Calculations on F at the Σ17 (530)[001] symmetric tilt boundary in bcc Mo (Γ = 1/0.87 atoms/nm²) with r²SCAN (remark: not checked against measurements) yield a surface binding energy of the solute relative to a substitutional site in bulk Mo, negative for binding, at the most stable site on either fracture surface of -5.65 eV.
Calculations on the gas-phase reaction Ti(CH3CH(CH3)O)4 → Ti(CH3CH(CH3)O)3(CH3CHO) + CH3 with r2SCAN+rVV10//PBE0-D3(BJ) (remark: not checked against measurements) yield an enthalpy of reaction at 298 K of 311.1 kJ mol⁻¹.
With rev-vdW-DF2//r2SCAN+rVV10, we obtain for SiMe2(NMe2)2 adsorbed on bare AlN(10-10) (coverage 1.08 per nm², reacted: split into SiC4H12N (on Al and N) and C2H6N (on Al), 1 Si-N bond opened) (remark: not checked against measurements; other products may be lower) a reactive adsorption energy E_ads vs. gas-phase adsorbate (more negative = stronger binding) of -3.66 eV.
Calculations on an O atom (bonded to 2 In and 1 Ga; 3.63 Å from the defect) at interstitial H (charge -1; as H on metal; nearest metals Zn at 1.7 Å, In at 2.0 Å, In at 2.6 Å, Zn at 3.0 Å and Ga at 3.1 Å) in a-InGaZnO (In:Ga:Zn = 1:2:1) with HSE06 on r2SCAN geometries (remark: such values missed their lab check; a learned potential made the glass; usually not the lowest form at this charge) yield a ¹⁷O C_Q of -4.70 MHz.